junction between rhodium and the (110) face of GaP / LDA / Φ_Bn 1.70 eV / log₁₀(midgap DOS) 14.55 per eV and cm² / work of separation W_sep 5.91 J m-2
Ir on 3-plane MgS on InP(110) / PBE / Φ_Bn 0.957 eV / log₁₀(midgap DOS) 12.20 per eV and cm² / work of separation W_sep 1.23 J m-2
Ti/3-layer MgS/InP(110) stack / PBE / Φ_Bn 0.498 eV / log₁₀(midgap DOS) 12.36 per eV and cm² / work of separation W_sep 1.18 J m-2
junction between calcium and the (110) face of GaP / LDA / Φ_Bn 1.42 eV / log₁₀(midgap DOS) 14.06 per eV and cm² / work of separation W_sep 3.23 J m-2
Ti on H on 3-plane ZnS on GaP(110) / LDA / Φ_Bn 1.73 eV / log₁₀(midgap DOS) 12.53 per eV and cm² / work of separation W_sep 1.77 J m-2
type-B NiSi2/Si interface at a doping concentration of 3 × 10²⁰ cm⁻³ / PBEsol interface lineup with HSE06 bulk band edges including spin-orbit coupling / Φ_Bn 0.754 eV
Ag/2-layer ZnSe/GaAs(110) stack / PBE / Φ_Bn 1.22 eV / log₁₀(midgap DOS) 13.75 per eV and cm² / work of separation W_sep 0.724 J m-2
Au/2-layer BeTe/InP(110) stack / PBE / Φ_Bn 0.742 eV / work of separation W_sep 1.08 J m-2
Ag/3-layer MgS/GaAs(110) stack / r²SCAN / Φ_Bn 1.38 eV
Ir on Si(110) / r²SCAN / Φ_Bn 0.598 eV [experiment: Ir on Si: Schottky barrier for electrons = 0.93 eV (n-type Si, contact is silicide formed by reaction of the metal)]
B-type CoSi2 contact to 3 × 10²⁰ cm⁻³ doped Si with 2/3 monolayer of P in atomic plane 2 / PBEsol interface lineup with HSE06 bulk band edges including spin-orbit coupling / Φ_Bn 0.279 eV
Ti on 1-plane MgS on GaP(110) / LDA / Φ_Bn 1.58 eV / log₁₀(midgap DOS) 13.59 per eV and cm² / work of separation W_sep 1.66 J m-2 / Schottky barrier pinning factor (S) 0.33
Al on 1-plane ZnS on Si(110) / PBE / Φ_Bn 0.932 eV / work of separation W_sep 1.27 J m-2 / Schottky barrier pinning factor (S) 0.16
Ag/3-layer BeTe/GaAs(110) stack / LDA / Φ_Bn 1.01 eV / log₁₀(midgap DOS) 13.38 per eV and cm² / work of separation W_sep 1.32 J m-2
Ca/1-layer MgS/InP(110) stack / LDA / Φ_Bn 0.125 eV / work of separation W_sep 1.35 J m-2
Au/Si(3 ML)/GaAs(110) / r²SCAN / Φ_Bn 1.10 eV
Au/3-layer ZnSe/GaAs(110) stack / PBE / Φ_Bn 1.30 eV / log₁₀(midgap DOS) 13.10 per eV and cm² / work of separation W_sep 0.772 J m-2
Y3Si5/Si interface with 1/3 ML Al in plane 1 and a doping concentration of 1 × 10²⁰ cm⁻³ / PBE / Φ_Bn 0.337 eV / work of separation W_sep 2.71 J m-2 / penetration of E_F into the bands of the slab 0.00 eV / log10 of the p-type specific contact resistivity -8.32 Ω cm²
Ti/2-layer AlP/GaP(110) stack / PBE / Φ_Bn 1.74 eV / log₁₀(midgap DOS) 13.48 per eV and cm² / work of separation W_sep 2.15 J m-2 / Schottky barrier pinning factor (S) 0.11
Ir electrode separated from the Si(110) substrate by 3 BeSe planes / PBE / Φ_Bn 1.14 eV / log₁₀(midgap DOS) 13.08 per eV and cm² / work of separation W_sep 0.922 J m-2
Au/1-layer AlP/GaP(110) stack / PBE / Φ_Bn 1.66 eV / work of separation W_sep 1.81 J m-2 / Schottky barrier pinning factor (S) 0.11
Pd/2-layer BeTe/InP(110) stack / PBE / Φ_Bn 0.486 eV / work of separation W_sep 0.584 J m-2
Rh electrode separated from the Si(110) substrate by 1 ZnS planes / r²SCAN / Φ_Bn 1.09 eV
La electrode separated from the Ge(110) substrate by 3 ZnSe planes / r²SCAN / Φ_Bn 0.117 eV